Simulation summary

cubic La2O3 [Ia-3, no. 206], P at an interstitial site by DD-RSH-CAM => r_min(P–O), charge state q = +5 1.52 Å, r_min(P–O), charge state q = +3 1.59 Å, r_min(P–O), charge state q = +1 1.64 Å, r_min(P–O), charge state q = -1 1.73 Å, r_min(P–La), charge state q = -3 2.65 Å
the reaction MoOCl4* → MoOCl3* + Cl* on Mo(321) precovered with 5.4 Si per nm², 1.11 nm² cell by harmonic transition-state theory on RPBE//rev-vdW-DF2 (remark: may be too fast, as any rise to the separated fragments isn't counted; further bonds break past the saddle) => log10 of the reaction probability per incident gas molecule at 300 °C 0.0
hexagonal GeO2, N on the O site, total magnetic moment 1 μB for q = 0 and 0 μB for q = -1 by HSE06 (remark: such values missed their lab check) => PL FWHM (0 K, electron capture, initial charge 0) 0.54 eV, emission FWHM at 0 K for hole capture in charge state -1 0.54 eV
amorphous Ga-Zn oxide (Ga:Zn = 1:1), H atom (of a hydroxyl; nearest O at 0.981 and 1.77 Å; its O has Ga at 1.88 Å (which has 4 O), Zn at 1.94 Å (4 O)) at interstitial H (charge +1; as a hydroxyl; nearest metals Zn at 2.3 Å, Zn at 2.3 Å, Ga at 2.4 Å, Zn at 2.5 Å and Ga at 3.0 Å) by LAK on r²SCAN geometries (remark: such values missed their lab check, which had only other elements; a learned potential made the glass) => electric quadrupole coupling constant C_Q of the ²H nucleus 0.234 MHz, electric field gradient asymmetry parameter 0.07
zinc-blende InP [F-43m, no. 216], C–P defect pair (C(P)–P(In)), charge +1, atom: In with 1 C at 2.36 Å and 3 P at 2.57 to 2.63 Å, 2.4 Å from the defect by PBEsol ΔSCF on r²SCAN geometries (remark: such values missed their lab check, which had only other elements; one k-point can split like atoms by about 0.3 eV) => In 3d core-level shift relative to the perfect crystal 0.28 eV
a-SnO2, reaction Sn-O + H2 → Sn-H + H-O of one molecule with one Sn-O bond, attack on Sn bonded to 6 O, cleaving one typical 2.03 Å bond to O that links 3 Sn, at 107° and 127° to that bond by rev-vdW-DF2 on r²SCAN+rVV10 geometries (remark: barely checked against measurements; a learned potential made the glass; probably about 0.2 eV too low, to judge by coupled cluster on molecules; the search is unsure in glasses with a metal; reducing the cations instead may be far more favourable; the attacked bond doesn't fully break) => saddle-point energy (isolated molecule + pristine glass taken as zero) 2.08 eV, activation barrier ΔE‡ referenced to the molecule's most stable precursor state at the bond 1.57 eV
non-crystalline In–Ga–Zn oxide with [In]:[Ga]:[Zn] = 3:1:1, In atom (bonded to 5 O; 3.99 Å from the defect) at an O vacancy (charge 0; the missing O was bonded to 2 In, 1 Ga and 1 Zn; nearest metals Ga at 1.4 Å, In at 2.0 Å, In at 2.2 Å, Zn at 2.6 Å and Ga at 3.2 Å) by HSE06 on r²SCAN geometries (remark: such values missed their lab check, which had only other elements; a learned potential made the glass; it may ionize in a larger cell) => indium-115 quadrupolar coupling C_Q 228 MHz
F-transfer step from adsorbed BH2F to the Rh(100) surface, BH2F* → BH2* + F* by harmonic transition-state theory on rev-vdW-DF2 (remark: this method missed its lab check on barriers; the path may rise further; only an estimate, as no saddle converged; further bonds break past the saddle) => log₁₀ of the forward rate constant k_f (s⁻¹) at 200 °C 12.0, log₁₀ of the forward rate constant k_f (s⁻¹) at 300 °C 12.0, log₁₀ of the forward rate constant k_f (s⁻¹) at 400 °C 12.1, log10 of the site-normalized backward rate constant in s⁻¹ at unit coverages, 300 °C 1.3, log10 of the reaction probability per incident gas molecule at 300 °C -0.9
non-crystalline In–Ga–Zn oxide with [In]:[Ga]:[Zn] = 2:1:1, In atom (neighbours O at 2.10, 2.19, 2.20, 2.21 and 2.28 Å; H at 2.01 Å; nearest metal Zn at 3.17 Å; 2.01 Å from the defect) at an O vacancy holding one H (charge 0; as H on metal; the missing O was bonded to 3 In and 1 Zn; nearest metals In at 2.0 Å, In at 2.1 Å, In at 2.4 Å, Zn at 2.5 Å and Zn at 3.5 Å) by HSE06 on r²SCAN geometries (remark: a learned potential made the glass; it may ionize in a larger cell; this form is never the stable one in HSE06) => s contribution to the local spin moment in the PAW sphere 0.026 electrons, n_p↑ − n_p↓ within the atomic PAW sphere 0.021 electrons, d-orbital spin population in the atom's PAW sphere 0.008 electrons
bare bixbyite-type Y2O3(111), reaction Y* + CH3OH(g) → Y(OCH3)* + H* (on O) at a top Y atom (originally bonded to 5 O), 1.94 nm² surface cell by ωB97M-V//r²SCAN+rVV10 (remark: not checked against measurements; a state may be metastable) => ΔE_uptake of the ligand -2.39 eV
bare GaAs(110) surface, surface Ga atom (bonded to 3 As, and to F of the adsorbate; 0.2 Å below the adsorbate-free surface's top heavy atom) beside reacted XeF2 (split into Xe (with no bond to the surface), F (on Ga) and F (on As)), areal coverage of 0.74 per square nanometer by r²SCAN on r²SCAN+rVV10 geometries (remark: other products may be lower) => Ga Bader charge (ground state) 1.07 e, Bader atomic charge q(Ga) in the core-hole final state, hole charge counted 1.09 e
O on N's site with added H near the interface of Si3N4 on the polar faces of GaN, at a depth of 1.4 Å in GaN, measured from interface 1 between its Ga face (0001) and Si3N4 by HSE06 (remark: one site in one model) => total spin magnetization in charge state 0 0.00 Bohr magnetons
gaseous RhF(NH2), name: amidofluororhodium by binary-encounter-Bethe (BEB) theory on G0W0 levels//ωB97X-D3(BJ) (remark: not checked against measurements; a ground state's spin is unsure) => total electron-impact ionization cross section Q_ion(70 eV) 10.0 Å², total electron-impact ionization cross section Q_ion(100 eV) 10.1 Å², total electron-impact ionization cross section Q_ion(200 eV) 8.57 Å², total electron-impact ionization cross section Q_ion(500 eV) 5.34 Å², total electron-impact ionization cross section Q_ion(1000 eV) 3.31 Å²
splitting of SiH3OC(CH3)(CHC(CH3)(O))* on Ir(100) into co-product adsorbates acetylacetonate (acac*) and SiH3*, acac: acetylacetonate by harmonic transition-state theory on rev-vdW-DF2 (remark: this method missed its lab check on barriers; the path may rise further; it probably has a faster way to split; only an estimate, as no saddle converged; a reactant or product has no intact minimum; further bonds break past the saddle) => log10 of the reaction probability per incident gas molecule at 300 °C 0.0
adsorbate-free Al(111), C atom (bonded to 3 H and N; one of 8 alike) of intact adsorbed Zr(NMe2)4, areal coverage of 0.91 per square nanometer by PBEsol ΔSCF on r²SCAN+rVV10 geometries (remark: its lab check passed, but had no case like this) => binding energy of the C 1s photoemission line (zero at the Fermi level, calibrated using one measured line) 285.75 eV
Ga-Zn-O in the amorphous phase (Ga:Zn at. ratio 1:2), O atom (neighbours Ga at 1.80 Å (which has 4 O), Zn at 1.88 Å (4 O), Zn at 2.03 Å (5 O); 2.35 Å from the defect) at interstitial H (charge -1; as H on metal; nearest metals Ga at 1.6 Å, Zn at 1.7 Å, Zn at 2.8 Å, Ga at 3.1 Å and Zn at 3.4 Å) by LAK ΔSCF on r²SCAN geometries (remark: not checked against measurements; a learned potential made the glass; usually not the lowest form at this charge; includes a lasting rearrangement of the glass; without the cell's charged background, about 0.2 eV higher per unit of positive charge) => O 1s XPS binding energy shift vs. the mean over O atoms in the defect-free film -0.61 eV
titanium tantalum nitride TiTaN2 [I41/amd, no. 141], H at a vacancy trap on the N sublattice, H in V_N (3 Ti, 3 Ta nearby), solution energy with vacancy formation, μ_H from H2(g), μ_N = elemental N by r²SCAN (remark: not checked against measurements; the real crystal is probably full of vacancies, unlike this ideal one) => heat of solution without zero-point correction 1.37 eV, zero-point-corrected energy of solution ΔE_sol 1.42 eV
(2×1)-reconstructed bare diamond(100) surface with unbuckled dimers, C atom (in CH3O; bonded to 3 H and O) of reacted MeOH (split into CH3O (on C) and H (on C)), areal coverage of 0.99 per square nanometer by r²SCAN+rVV10 (remark: other products may be lower) => minimum C–H bond length 1.09 Å, max. C-H bond distance 1.10 Å, carbon–oxygen bond length 1.42 Å, z coordinate relative to the highest non-hydrogen atom of the slab without adsorbate 2.3 Å
bare Ti(0001) substrate, ordered monolayer of the amine C8H19N (R-NH2 → RNH2*, R = octyl), molecular coverage 3.85 nm⁻², 2 per periodic cell by BEEF-vdW on rev-vdW-DF2 geometries (remark: this kind of calculation missed its lab check; r2SCAN+rVV10's magnetism here may be an artefact; such changes were mostly too negative; without spin, though the layer may be magnetic) => WF shift vs. uncoated substrate -2.38 eV
clean Ge(001)-2×1, reaction InCl3(g) → InCl2* + Cl* (dissociative adsorption; the two halves go to neighbouring atoms of two dimers in one row) at whichever two nearby dimer atoms give the lowest path (bare Ge and bare Ge), 2.56 nm² cell by r²SCAN+rVV10 (remark: the saddle may be that of another motion) => difference in zero-point energy between the transition state and the adsorbed state -0.01 eV, zero-point correction to E_TS, with the separated reactants as the zero of energy 0.02 eV
monoclinic HfO2, Ca–vacancy defect pair (Ca(Hf)–V(O)), O site type: 3 × Hf at mean 2.08 Å, spin polarization 1 μB at q = -1 and 0 μB at q = -2, metastable minimum used for q = -2 by DD-r²SCAN (remark: such values missed their lab check) => lattice relaxation energy in charge state -1, starting from the relaxed structure of charge state -2 0.97 eV, S_HR in charge state -1, from the geometry of charge state -2 27, effective phonon energy at charge -1, -1/-2 configuration coordinate 29 meV, lattice relaxation energy in charge state -2, starting from the relaxed structure of charge state -1 0.90 eV, S_HR in charge state -2, from the geometry of charge state -1 26, effective phonon energy at charge -2, -1/-2 configuration coordinate 27 meV
paraguanajuatite (Bi2Se3), Be on the Bi site by r²SCAN+rVV10 with HSE06 band edges + a hydrogenic model with r²SCAN's band mass (remark: spin-orbit coupling matters here, and is left out; this method missed its lab check) => (0/-1) charge transition level above the VBM 0.00 eV, (0/-1) charge transition level below the CBM 0.81 eV
ordered Mg0.125Zn0.875Se [F-43m, no. 216], As on the Se site, ordered alloy, 16e Wyckoff site, 4-fold Zn coordination, average bond length 2.47 Å, chemical potentials of the pure elements by HSE06 (remark: not checked against measurements) => defect formation energy E^f for a mid-gap Fermi level 1.96 eV, preferred defect charge q with the electron chemical potential at mid-gap -1 e, E_form at the VBM (q = +1) 2.18 eV, E_form at the VBM (q = 0) 2.54 eV, E_form at the VBM (q = -1) 3.20 eV
diamond cubic Si [Fd-3m, no. 227], Sb–Si defect pair (Sb(Si)–Si(i)), magnetic moment 0 μB in charge state +1 and 1 μB in charge state 0, metastable configuration in charge states +1 and 0 by DD-r²SCAN => (+1/0) charge transition level above the VBM 0.84 eV, (+1/0) charge transition level below the CBM 0.30 eV